{"formula": "amorphous SiO2 with a surface OH density of 4.1 nm⁻²", "case": "reaction O-H* + Zr(NMe2)4 → O-Zr(NMe2)3* + HNMe2 (first ligand exchange), 1.45 nm² surface cell", "xc": "HSE06-D3(BJ)//r2SCAN+rVV10 with a ωB97M-V cluster correction", "remark": "not checked against measurements; one patch of a glass that a learned potential made", "reactant adsorption energy (negative if bound) [eV]": -1.26}